Calculated properties

1. InGa3Al2N6 (Cm), +2% biaxial strain in the (001) plane, other dimensions held: DFT-PBEsol (remark: doubtful) mh* (harmonic average over directions) 0.556 m₀
2. LaIn2N3 (P-3m1): DFT-PBEsol (remark: doubtful) mh* (harmonic average over directions) 0.552 m₀
3. CSi₁₁ (C2, #5): GFN1-xTB (tight binding) mh* (harmonic average over directions) 0.377 m₀
4. InAlGaAs3 (Cm): DFT (LDA) mh* (harmonic average over directions) 0.112 m₀
5. zinc-blende GaP (F4̄3m, #216), biaxial ε∥ = +2%, (110) plane: DFT (LDA) mh* (harmonic average over directions) 0.188 m₀, strain energy Es 9.418 meV/atom, mean in-plane stress σ∥ (positive = tensile) 3.732 GPa [measured: unstrained GaP (cubic, F-43m): hole mass = 0.6 m_e]
6. W₂Mo₂SeTe₇ (P3m1, #156), -3% equibiaxial strain in (0001), other strain components zero: optB88-vdW mh* (harmonic average over directions) 0.738 m₀, strain energy Es 25.12 meV/atom, mean in-plane stress σ∥ (positive = tensile) -5.399 GPa
7. 1T-HfS₂ (P3̄m1, #164), biaxial ε∥ = -3%, (0001) plane: PBE+D3(BJ) mh* (harmonic average over directions) 0.327 m₀, strain energy Es 23.45 meV/atom, mean in-plane stress σ∥ (positive = tensile) -5.724 GPa
8. BaSrTi₂O₆ (I4mm, #107), strained +3% in shear between [001] and [100]: DFT-PBE (remark: doubtful) mh* (harmonic average over directions) 1.285 m₀
9. Ba₃Pb₂ (P4₃2₁2, #96): DFT-PBEsol (remark: doubtful: the gap is so narrow that the bands may be inverted) mh* (harmonic average over directions) 0.742 m₀
10. CuP₂SbSe₆ (C2, #5): PBE+D3(BJ) mh* (harmonic average over directions) 0.576 m₀
11. GeSc₂Te₄ (I4̄m2, #119): DFT-PBE (remark: doubtful: the gap is so narrow that the bands may be inverted) mh* (harmonic average over directions) 0.229 m₀
12. NaGaS2 (I4/mcm): DFT-PBEsol mh* (harmonic average over directions) 0.728 m₀, polycrystalline shear modulus in the Voigt-Reuss-Hill approximation 18.36 GPa, E_VRH 47.12 GPa, single-crystal elastic constant C11 49.63 GPa, single-crystal elastic constant C12 31.65 GPa
13. LaYAlGaO₆ (R3, #146), +3% equibiaxial strain in (0001), other strain components zero: DFT-r2SCAN mh* (harmonic average over directions) 1.140 m₀
14. ordered MoS₀.₅Se₁.₅ (P3̄m1, #164), +1.5% equibiaxial strain in (0001), other strain components zero: DFT (LDA) mh* (harmonic average over directions) 0.772 m₀, strain energy Es 6.543 meV/atom, mean in-plane stress σ∥ (positive = tensile) 3.586 GPa
15. fergusonite YNbO₄, uniaxial [001] strain of +1.5%: vdW-DF (remark: doubtful: this method may have relaxed the cell to another structure than the given one) mh* (harmonic average over directions) 2.034 m₀, strain energy Es 0.010 meV/atom, applied uniaxial stress (σ > 0 for tension) -0.021 GPa
16. Cd₆ZnS₇ (I4̄m2, #119): DFT-PBE mh* (harmonic average over directions) 0.336 m₀
17. SnO₂ (Fd3̄m, #227): DFT-PBEsol (remark: doubtful) mh* (harmonic average over directions) 3.047 m₀
18. ordered AlSe₀.₆₂₅S₀.₃₇₅ (P3m1, #156), at the lattice parameters of Ga₈Se₅S₃: PBE+D3(BJ) mh* (harmonic average over directions) 0.445 m₀
19. ScYN2 (P3m1): DFT-PBEsol mh* (harmonic average over directions) 0.433 m₀, polycrystalline shear modulus in the Voigt-Reuss-Hill approximation 50.88 GPa, E_VRH 136.3 GPa, single-crystal elastic constant C11 193.9 GPa, single-crystal elastic constant C12 150.4 GPa
20. ScTaO₄ (P4̄m2, #115), at the lattice parameters of AlTaO₄: rev-vdW-DF2 mh* (harmonic average over directions) 1.078 m₀
21. CsKMgTe₂ (P4̄m2, #115): DFT-r2SCAN mh* (harmonic average over directions) 1.310 m₀, polycrystalline shear modulus in the Voigt-Reuss-Hill approximation 6.83 GPa, E_VRH 18.44 GPa, single-crystal elastic constant C11 29.55 GPa, single-crystal elastic constant C12 14.66 GPa
22. Mg₂CdCaSe₄ (Cm, #8), biaxial ε∥ = +1%, (001) plane: DFT-PBEsol (remark: doubtful) mh* (harmonic average over directions) 0.760 m₀
23. MgSnZn₂O₄ (C2/m, #12): DFT-r2SCAN (remark: doubtful) mh* (harmonic average over directions) 1.042 m₀
24. MgZn3S4 (Pm): DFT-PBE mh* (harmonic average over directions) 0.456 m₀
25. CsZnAs₃O₆ (R3, #146): DFT-PBEsol (remark: doubtful) mh* (harmonic average over directions) 1.329 m₀
26. ordered W₀.₅Mo₀.₅S₂ (Cm, #8), -3.6% equibiaxial strain in (100), other strain components zero: r2SCAN+D3(BJ) mh* (harmonic average over directions) 0.819 m₀, strain energy Es 48.74 meV/atom, mean in-plane stress σ∥ (positive = tensile) -12.84 GPa
27. ZnSe (R3m, #160): mBJ mh* (harmonic average over directions) 0.434 m₀ [measured: ZnSe (zincblende, F-43m): hole mass = 0.6 m_e]
28. In2O3 (Pbcn), -1.2% uniaxial strain along [001]: DFT-PBEsol (remark: doubtful) mh* (harmonic average over directions) 2.179 m₀
29. Mg₂SnSiN₄ (I4̄, #82), biaxial ε∥ = -1.5%, (100) plane: DFT-PBEsol (remark: doubtful) mh* (harmonic average over directions) 1.013 m₀
30. collinsite (Ca₂MgH₄P₂O₁₀), biaxial ε∥ = +2%, (001) plane: vdW-DF-C09 (remark: doubtful) mh* (harmonic average over directions) 3.106 m₀
31. PbZnS2 (Cm), +1.5% biaxial strain in the (010) plane, other dimensions held: DFT-PBEsol mh* (harmonic average over directions) 0.514 m₀, strain energy Es 1.346 meV/atom, mean in-plane stress σ∥ (positive = tensile) 0.984 GPa
32. Tl₂Te₅ (I4/m, #87): DFT-PBE mh* (harmonic average over directions) 0.266 m₀